First-principles data

## C15 ZrMo2 (space group Fd-3m), +0.8% uniaxial strain along [110]
PBEsol results
density of states within about 0.2 eV of the Fermi level: 0.546 states/eV per atom
energy relative to the unstrained cell: 0.598 meV/atom
uniaxial stress, positive in tension: 1.393 GPa

## Pt6GaPb (space group P4/mmm)
WC results
density of states within about 0.2 eV of the Fermi level: 0.505 states/eV per atom

## Fe3GaN (space group Pm-3m)
PBEsol results
density of states within about 0.2 eV of the Fermi level: 1.070 states/eV per atom
Drude plasma energy (mean over directions): 3.751 eV
resistivity times mean free path, ρλ (mean over directions): 9.365 10⁻¹⁶ Ω m²

## cubic perovskite strontium ferrate(IV), same cell size and shape as BaFeO3
PBEsol results
density of states within about 0.2 eV of the Fermi level: 0.233 states/eV per atom
spin polarisation near the Fermi level: -23.26 %
largest spin moment on one atom: 2.865 μB
measured: unstrained SrFeO3 (cubic perovskite, Pm-3m): ordered moment 2.7 μB (for Fe, spiral order, near-stoichiometric oxygen)

## ordered NiGe0.5Si0.5 (space group Pmc21), same cell size and shape as Pt2GeSi
PBE results
density of states within about 0.2 eV of the Fermi level: 0.409 states/eV per atom

## Nb3AlN4 (space group P-6m2)
PBEsol results
density of states within about 0.2 eV of the Fermi level: 0.049 states/eV per atom

## Ta2W3Nb (space group Cmm2)
RPBE results
density of states within about 0.2 eV of the Fermi level: 0.736 states/eV per atom

## WMoRu6 (space group P-6m2)
LDA results
density of states within about 0.2 eV of the Fermi level: 0.995 states/eV per atom

## ZrTe2 (space group P-3m1), -0.5% biaxial strain in the (0001) plane
PBE+D3(BJ) results
density of states within about 0.2 eV of the Fermi level: 0.343 states/eV per atom
mean Fermi velocity: 5.508 10⁵ m/s
energy relative to the unstrained cell: 0.530 meV/atom
mean in-plane stress, positive in tension: -0.439 GPa

## cubic SrNbO3
LDA results
remark: doubtful
density of states within about 0.2 eV of the Fermi level: 0.236 states/eV per atom

## TiMoSe4 (space group P-6m2), [0001]–[11-20] shear strain: +2.25%
GFN1-xTB (tight binding) results
remark: doubtful: it relaxed to a cell whose proportions differ from the given one's by over 8%
density of states within about 0.2 eV of the Fermi level: 0.325 states/eV per atom
energy relative to the unstrained cell: -0.098 meV/atom
shear stress: -0.076 GPa

## NbMoN2 (space group P-3m1)
PBEsol results
density of states within about 0.2 eV of the Fermi level: 0.380 states/eV per atom
mean Fermi velocity: 6.196 10⁵ m/s

## magnesium germanium nitride (space group P-6m2)
PBE+D3(BJ) results
remark: doubtful
density of states within about 0.2 eV of the Fermi level: 0.090 states/eV per atom

## simple cubic elemental silicon
LDA results
density of states within about 0.2 eV of the Fermi level: 0.421 states/eV per atom
mean Fermi velocity: 13.12 10⁵ m/s

## ψ-Au3In2
r²SCAN results
density of states within about 0.2 eV of the Fermi level: 0.262 states/eV per atom

## ordered NbS0.5Se1.5, two-dimensional structure
PBE results
density of states within about 0.2 eV of the Fermi level: 0.828 states/eV per atom